First-principles data

## the gas-phase ion-pair formation e⁻ + Ti(SH)3 → Ti(SH)2⁺ + SH⁻ + e⁻
B2GP-PLYP-D3(BJ)//ωB97X-D3(BJ) results
remark: not checked against measurements
Eth (thermochemical, 0 K): 8.70 eV

## gas-phase dissociative electron attachment e⁻ + IrCp → Ir + Cp⁻
CCSD(T)//ωB97X-D3(BJ) results
remark: not checked against measurements; includes a large, rough spin-orbit shift
Eth (thermochemical, 0 K): 1.22 eV

## gas-phase dissociative electron attachment e⁻ + Rh(Me-amd)(CO) → Rh(Me-amd)⁻ + CO, Me-amd: N,N'-dimethylacetamidinato
PBE0-D3(BJ)//ωB97X-D3(BJ) results
remark: not checked against measurements; a ground state's spin is unsure
Eth (thermochemical, 0 K): 2.12 eV

## gas-phase reaction e + AsCl2 → AsCl + Cl⁺ + 2e
r²SCAN-D4//ωB97X-D3(BJ) results
remark: not checked against measurements
Eth (thermochemical, 0 K): 16.27 eV